Q: What does LAK on r2SCAN geometries give for an O atom (bonded to 3 In and 1 Ga; 2.39 Å from the defect) at an O vacancy (charge +2; the missing O was bonded to 3 In and 1 Ga; nearest metals Ga at 2.1 Å, In at 2.3 Å, In at 2.6 Å, In at 2.6 Å and Ga at 3.3 Å) in amorphous InGaZnO4 of low density (5.53 g/cm³) (remark: such values missed their lab check; a learned potential made the glass; includes a lasting rearrangement of the glass)?
A: The nuclear quadrupole coupling constant C_Q of ¹⁷O is 1.13 MHz.